With a collision-limit estimate on ωB97M-V//PBE0-D3(BJ), we obtain for the gas-phase reaction Ru(CO)3 → Ru(CO)2 + CO (remark: not checked against measurements; a ground state's spin is unsure) a log10 of an upper bound on the high-pressure rate constant in s⁻¹ (200 °C) of 1.0, a log10 of an upper bound on the high-pressure rate constant in s⁻¹ (300 °C) of 3.9 and a log10 of an upper bound on the high-pressure rate constant in s⁻¹ (400 °C) of 5.9.
With a collision-limit estimate on PBE0-D3(BJ), we obtain for the gas-phase reaction WCl5(OEt) → WCl5 + OEt (remark: not checked against measurements; spin-orbit coupling is treated only roughly) a log10 of an upper bound on the high-pressure rate constant in s⁻¹ (200 °C) of -8.7, a log10 of an upper bound on the high-pressure rate constant in s⁻¹ (300 °C) of -3.7 and a log10 of an upper bound on the high-pressure rate constant in s⁻¹ (400 °C) of -0.2.
With a collision-limit estimate on r2SCAN-D4//PBE0-D3(BJ), we obtain for the gas-phase reaction Mn(SiH3)(CO)5 → Mn(SiH3)(CO)4 + CO (remark: not checked against measurements) a log10 of an upper bound on the high-pressure rate constant in s⁻¹ (200 °C) of -4.4, a log10 of an upper bound on the high-pressure rate constant in s⁻¹ (300 °C) of -0.5 and a log10 of an upper bound on the high-pressure rate constant in s⁻¹ (400 °C) of 2.2.
Calculations on the gas-phase reaction Zn(OSiMe3)2 → Zn(OSiMe3) + OSiMe3 with a collision-limit estimate on PBE0-D3(BJ) (remark: not checked against measurements) yield a log10 of an upper bound on the high-pressure rate constant in s⁻¹ (200 °C) of -26.2, a log10 of an upper bound on the high-pressure rate constant in s⁻¹ (300 °C) of -18.3 and a log10 of an upper bound on the high-pressure rate constant in s⁻¹ (400 °C) of -12.6.
With a collision-limit estimate on CCSD(T)//PBE0-D3(BJ), we obtain for the gas-phase reaction [AlFCl2]2 → 2 AlFCl2 (remark: not checked against measurements) a log10 of an upper bound on the high-pressure rate constant in s⁻¹ (200 °C) of -1.4, a log10 of an upper bound on the high-pressure rate constant in s⁻¹ (300 °C) of 2.3 and a log10 of an upper bound on the high-pressure rate constant in s⁻¹ (400 °C) of 4.9.
With a collision-limit estimate on ωB97M(2)//PBE0-D3(BJ), we obtain for the gas-phase reaction RuBr4 → RuBr3 + Br (remark: not checked against measurements) a log10 of an upper bound on the high-pressure rate constant in s⁻¹ (200 °C) of -6.5, a log10 of an upper bound on the high-pressure rate constant in s⁻¹ (300 °C) of -2.1 and a log10 of an upper bound on the high-pressure rate constant in s⁻¹ (400 °C) of 0.9.
With a collision-limit estimate on ωB97M-V//PBE0-D3(BJ), we obtain for the gas-phase reaction HfPhCl3 → HfCl3 + Ph (remark: not checked against measurements) a log10 of an upper bound on the high-pressure rate constant in s⁻¹ (200 °C) of -21.7, a log10 of an upper bound on the high-pressure rate constant in s⁻¹ (300 °C) of -14.7 and a log10 of an upper bound on the high-pressure rate constant in s⁻¹ (400 °C) of -9.8.
With a collision-limit estimate on ωB97M-V//PBE0-D3(BJ), we obtain for the gas-phase reaction Rh(hfac)(C2H4)2 → Rh(hfac)(C2H4) + C2H4 (hfac: hexafluoroacetylacetonato) (remark: not checked against measurements) a log10 of an upper bound on the high-pressure rate constant in s⁻¹ (200 °C) of 0.8, a log10 of an upper bound on the high-pressure rate constant in s⁻¹ (300 °C) of 4.0 and a log10 of an upper bound on the high-pressure rate constant in s⁻¹ (400 °C) of 6.2.
Calculations on the gas-phase reaction [Mo(OMe)4]2 → 2 Mo(OMe)4 with a collision-limit estimate on r2SCAN-D4//PBE0-D3(BJ) (remark: not checked against measurements; a ground state's spin is unsure) yield a log10 of an upper bound on the high-pressure rate constant in s⁻¹ (200 °C) of -0.3, a log10 of an upper bound on the high-pressure rate constant in s⁻¹ (300 °C) of 3.0 and a log10 of an upper bound on the high-pressure rate constant in s⁻¹ (400 °C) of 5.2.
Calculations on the gas-phase reaction Ir(C5Me5)(CO)2 → Ir(C5Me5)(CO) + CO with a collision-limit estimate on ωB97M-V//PBE0-D3(BJ) (remark: not checked against measurements; a ground state's spin is unsure) yield a log10 of an upper bound on the high-pressure rate constant in s⁻¹ (200 °C) of -10.2, a log10 of an upper bound on the high-pressure rate constant in s⁻¹ (300 °C) of -5.1 and a log10 of an upper bound on the high-pressure rate constant in s⁻¹ (400 °C) of -1.5.
With a collision-limit estimate on CCSD(T)//PBE0-D3(BJ), we obtain for the gas-phase reaction [GaHMe2]2 → 2 GaHMe2 (remark: not checked against measurements) a log10 of an upper bound on the high-pressure rate constant in s⁻¹ (200 °C) of 7.8, a log10 of an upper bound on the high-pressure rate constant in s⁻¹ (300 °C) of 9.8 and a log10 of an upper bound on the high-pressure rate constant in s⁻¹ (400 °C) of 11.1.
Calculations on the gas-phase reaction TaF4(OtBu) → TaF3(OtBu) + F with a collision-limit estimate on ωB97M(2)//PBE0-D3(BJ) (remark: not checked against measurements) yield a log10 of an upper bound on the high-pressure rate constant in s⁻¹ (200 °C) of -46.5, a log10 of an upper bound on the high-pressure rate constant in s⁻¹ (300 °C) of -35.2 and a log10 of an upper bound on the high-pressure rate constant in s⁻¹ (400 °C) of -27.3.
With a collision-limit estimate on r2SCAN-D4//PBE0-D3(BJ), we obtain for the gas-phase reaction PCl2(NHtBu) → PCl2 + NHtBu (remark: not checked against measurements) a log10 of an upper bound on the high-pressure rate constant in s⁻¹ (200 °C) of -12.8, a log10 of an upper bound on the high-pressure rate constant in s⁻¹ (300 °C) of -7.1 and a log10 of an upper bound on the high-pressure rate constant in s⁻¹ (400 °C) of -3.1.
Calculations on the gas-phase reaction Ti(NMe2)(OMe)3 → Ti(NMe2)(OMe)2 + OMe with a collision-limit estimate on ωB97M-V//PBE0-D3(BJ) (remark: not checked against measurements; unsure, as CCSD(T) disagrees) yield a log10 of an upper bound on the high-pressure rate constant in s⁻¹ (200 °C) of -23.0, a log10 of an upper bound on the high-pressure rate constant in s⁻¹ (300 °C) of -15.7 and a log10 of an upper bound on the high-pressure rate constant in s⁻¹ (400 °C) of -10.5.
Calculations on the gas-phase reaction ZnMe(SiH3) → Zn(SiH3) + Me with a collision-limit estimate on r2SCAN-D4//PBE0-D3(BJ) (remark: not checked against measurements) yield a log10 of an upper bound on the high-pressure rate constant in s⁻¹ (200 °C) of -12.9, a log10 of an upper bound on the high-pressure rate constant in s⁻¹ (300 °C) of -7.5 and a log10 of an upper bound on the high-pressure rate constant in s⁻¹ (400 °C) of -3.8.
Calculations on the gas-phase reaction MnH(CO)5 → Mn(CO)5 + H with a collision-limit estimate on ωB97M(2)//PBE0-D3(BJ) (remark: not checked against measurements) yield a log10 of an upper bound on the high-pressure rate constant in s⁻¹ (200 °C) of -15.1, a log10 of an upper bound on the high-pressure rate constant in s⁻¹ (300 °C) of -9.5 and a log10 of an upper bound on the high-pressure rate constant in s⁻¹ (400 °C) of -5.6.
With a collision-limit estimate on PBE0-D3(BJ), we obtain for the gas-phase reaction BiH2(OiPr) → BiH2 + OiPr (remark: not checked against measurements) a log10 of an upper bound on the high-pressure rate constant in s⁻¹ (200 °C) of -6.1, a log10 of an upper bound on the high-pressure rate constant in s⁻¹ (300 °C) of -1.9 and a log10 of an upper bound on the high-pressure rate constant in s⁻¹ (400 °C) of 1.1.
With a collision-limit estimate on PBE0-D3(BJ), we obtain for the gas-phase reaction Al(NH2)2(NMe2) → Al(NH2)(NMe2) + NH2 (remark: not checked against measurements) a log10 of an upper bound on the high-pressure rate constant in s⁻¹ (200 °C) of -28.7, a log10 of an upper bound on the high-pressure rate constant in s⁻¹ (300 °C) of -20.6 and a log10 of an upper bound on the high-pressure rate constant in s⁻¹ (400 °C) of -14.8.
With a collision-limit estimate on PBE0-D3(BJ), we obtain for the gas-phase reaction CdH2 → CdH + H (remark: not checked against measurements) a log10 of an upper bound on the high-pressure rate constant in s⁻¹ (200 °C) of -15.1, a log10 of an upper bound on the high-pressure rate constant in s⁻¹ (300 °C) of -9.5 and a log10 of an upper bound on the high-pressure rate constant in s⁻¹ (400 °C) of -5.6.
With a collision-limit estimate on CCSD(T)//PBE0-D3(BJ), we obtain for the gas-phase reaction FeCp2 → FeCp + Cp (remark: not checked against measurements; a ground state's spin is unsure; a large T1 diagnostic) a log10 of an upper bound on the high-pressure rate constant in s⁻¹ (200 °C) of -30.3, a log10 of an upper bound on the high-pressure rate constant in s⁻¹ (300 °C) of -21.0 and a log10 of an upper bound on the high-pressure rate constant in s⁻¹ (400 °C) of -14.5.
Calculations on the gas-phase reaction NH2I → NH2 + I with a collision-limit estimate on CCSD(T)//PBE0-D3(BJ) (remark: not checked against measurements) yield a log10 of an upper bound on the high-pressure rate constant in s⁻¹ (200 °C) of -3.6, a log10 of an upper bound on the high-pressure rate constant in s⁻¹ (300 °C) of -0.2 and a log10 of an upper bound on the high-pressure rate constant in s⁻¹ (400 °C) of 2.2.
With a collision-limit estimate on r2SCAN-D4//PBE0-D3(BJ), we obtain for the gas-phase reaction SiI(NMe2)3 → Si(NMe2)3 + I (remark: not checked against measurements) a log10 of an upper bound on the high-pressure rate constant in s⁻¹ (200 °C) of -18.6, a log10 of an upper bound on the high-pressure rate constant in s⁻¹ (300 °C) of -12.4 and a log10 of an upper bound on the high-pressure rate constant in s⁻¹ (400 °C) of -8.0.
With a collision-limit estimate on CCSD(T)//PBE0-D3(BJ), we obtain for the gas-phase reaction HfCpBr3 → HfCpBr2 + Br (remark: not checked against measurements) a log10 of an upper bound on the high-pressure rate constant in s⁻¹ (200 °C) of -29.7, a log10 of an upper bound on the high-pressure rate constant in s⁻¹ (300 °C) of -21.6 and a log10 of an upper bound on the high-pressure rate constant in s⁻¹ (400 °C) of -15.9.
Calculations on the gas-phase reaction Hf(NMe2)(OMe)3 → Hf(OMe)3 + NMe2 with a collision-limit estimate on ωB97M-V//PBE0-D3(BJ) (remark: not checked against measurements) yield a log10 of an upper bound on the high-pressure rate constant in s⁻¹ (200 °C) of -20.7, a log10 of an upper bound on the high-pressure rate constant in s⁻¹ (300 °C) of -13.5 and a log10 of an upper bound on the high-pressure rate constant in s⁻¹ (400 °C) of -8.4.
Calculations on the gas-phase reaction Ti(SiMe3)(OMe)3 → Ti(OMe)3 + SiMe3 with a collision-limit estimate on CCSD(T)//PBE0-D3(BJ) (remark: not checked against measurements) yield a log10 of an upper bound on the high-pressure rate constant in s⁻¹ (200 °C) of -2.0, a log10 of an upper bound on the high-pressure rate constant in s⁻¹ (300 °C) of 2.0 and a log10 of an upper bound on the high-pressure rate constant in s⁻¹ (400 °C) of 4.8.
With a collision-limit estimate on CCSD(T)//PBE0-D3(BJ), we obtain for the gas-phase reaction SnCl3(NHtBu) → SnCl3 + NHtBu (remark: not checked against measurements) a log10 of an upper bound on the high-pressure rate constant in s⁻¹ (200 °C) of -12.1, a log10 of an upper bound on the high-pressure rate constant in s⁻¹ (300 °C) of -6.5 and a log10 of an upper bound on the high-pressure rate constant in s⁻¹ (400 °C) of -2.5.
With a collision-limit estimate on ωB97M(2)//PBE0-D3(BJ), we obtain for the gas-phase reaction VMeCl3 → VCl3 + Me (remark: not checked against measurements) a log10 of an upper bound on the high-pressure rate constant in s⁻¹ (200 °C) of -3.0, a log10 of an upper bound on the high-pressure rate constant in s⁻¹ (300 °C) of 0.6 and a log10 of an upper bound on the high-pressure rate constant in s⁻¹ (400 °C) of 3.1.
With a collision-limit estimate on PBE0-D3(BJ), we obtain for the gas-phase reaction Mo(EtCp)2H2 → Mo(EtCp)H2 + EtCp (remark: not checked against measurements; a ground state's spin is unsure) a log10 of an upper bound on the high-pressure rate constant in s⁻¹ (200 °C) of -28.6, a log10 of an upper bound on the high-pressure rate constant in s⁻¹ (300 °C) of -19.5 and a log10 of an upper bound on the high-pressure rate constant in s⁻¹ (400 °C) of -13.0.
Calculations on the gas-phase reaction Ru(CO)4(N2) → Ru(CO)4 + N2 with a collision-limit estimate on ωB97M(2)//PBE0-D3(BJ) (remark: not checked against measurements; at the collision or kT/h limit) yield a log10 of an upper bound on the high-pressure rate constant in s⁻¹ (200 °C) of 13.0.
Calculations on the gas-phase reaction SbH2(NCO) → SbH2 + NCO with a collision-limit estimate on r2SCAN-D4//PBE0-D3(BJ) (remark: not checked against measurements) yield a log10 of an upper bound on the high-pressure rate constant in s⁻¹ (200 °C) of -15.3, a log10 of an upper bound on the high-pressure rate constant in s⁻¹ (300 °C) of -9.6 and a log10 of an upper bound on the high-pressure rate constant in s⁻¹ (400 °C) of -5.5.
With a collision-limit estimate on CCSD(T)//PBE0-D3(BJ), we obtain for the gas-phase reaction SeMeCl → SeMe + Cl (remark: not checked against measurements) a log10 of an upper bound on the high-pressure rate constant in s⁻¹ (200 °C) of -11.6, a log10 of an upper bound on the high-pressure rate constant in s⁻¹ (300 °C) of -6.8 and a log10 of an upper bound on the high-pressure rate constant in s⁻¹ (400 °C) of -3.4.
Calculations on the gas-phase reaction Mg(allyl)2 → Mg(allyl) + allyl with a collision-limit estimate on r2SCAN-D4//PBE0-D3(BJ) (remark: not checked against measurements) yield a log10 of an upper bound on the high-pressure rate constant in s⁻¹ (200 °C) of -3.0, a log10 of an upper bound on the high-pressure rate constant in s⁻¹ (300 °C) of 0.8 and a log10 of an upper bound on the high-pressure rate constant in s⁻¹ (400 °C) of 3.5.